Simulation summary

* β1-Ni$_3$Si: r²SCAN energy given off on taking up solid Mg 0.54 eV per Mg atom, mass that the first step takes up as Mg 10.2 %
* GaMg$_2$Li (Fm-3m): r²SCAN energy given off on taking up solid Mg 0.00 eV per Mg atom, mass that the first step takes up as Mg 0.0 %